Simulation summary

In5P3Sb2 (Cm, No. 8) | PBEsol+D3(BJ) | calculated energy gap between occupied and unoccupied states 0.038 eV
SnGe2N4 (Cc), Sb substituting for Ge (site 2 of 2), 1 in 8 | DFT (LDA) | calculated energy gap between occupied and unoccupied states 0.000 eV
Ge3Sb2Se3Te3 (Cm, No. 8), neutral antimony vacancy (6-fold site), 33-atom cell | DFT-PBEsol | calculated energy gap between occupied and unoccupied states 0.000 eV
CuGaPCl (I212121, No. 24), gallium-site silicon, 12.5% Si | DFT-PBE | calculated energy gap between occupied and unoccupied states 0.000 eV
R8 silicon, under -1% of biaxial strain in the (0001) plane | DFT-PBE | calculated energy gap between occupied and unoccupied states 0.000 eV
MgGeN2 (magnesium germanium nitride) (P3m1, No. 156), germanium-site gallium, under -0.5% of biaxial strain in the (0001) plane (on the ordered crystal's own axes), 1 in 9 | LAK | calculated energy gap between occupied and unoccupied states 0.000 eV
Sn2Ge5Si5 (Pm, No. 6), neutral germanium vacancy (site 3 of 5), 24-atom cell | DFT-PBEsol | calculated energy gap between occupied and unoccupied states 0.000 eV
Sn4S3Se (Imm2), Bi substituting for Sn (next to 5 S), 1 in 12 | DFT (LDA) | calculated energy gap between occupied and unoccupied states 0.000 eV
In4PAsSb2 (P3m1, No. 156), neutral antimony-on-phosphorus antisite defect, under -0.75% of biaxial strain in the (0001) plane (on the ordered crystal's own axes), 32-atom cell | DFT-PBE | calculated energy gap between occupied and unoccupied states 0.000 eV
In3GaP2As2 (R3m, No. 160), arsenic-site selenium (next to 3 Ga and 1 In), 1 in 8 | AM05 | calculated energy gap between occupied and unoccupied states 0.000 eV
Pb2SSe (P4/nmm, No. 129), neutral sulfur vacancy, 32-atom cell | DFT-r2SCAN | calculated energy gap between occupied and unoccupied states 0.000 eV
rutile titanium dioxide, oxygen-site nitrogen, 1 in 16 | DFT-PBE | calculated energy gap between occupied and unoccupied states 0.555 eV
Sn4S5Se3 (P3m1), Ta substituting for Sn (site 2 of 4), 8.33% Ta | DFT (LDA) | calculated energy gap between occupied and unoccupied states 0.000 eV
HfSe2 (hafnium diselenide) (P-3m1, No. 164), selenium-site phosphorus, under -3% of biaxial strain in the (0001) plane, 25% P | mBJ | calculated energy gap between occupied and unoccupied states 0.000 eV
Hg3Zn3Se3Te2S (P31m, No. 157), zinc-site boron, 1 in 9 | DFT-PBE | calculated energy gap between occupied and unoccupied states 0.000 eV
In2AlAs2Sb (P3m1), Sn substituting for Sb, under -1.6% of biaxial strain in the (0001) plane (on the ordered crystal's own axes), 1 in 4 | DFT-r2SCAN (remark: doubtful: the moment doesn't fit the electron count, so bands are partly filled on this k-mesh) | calculated energy gap between occupied and unoccupied states 0.000 eV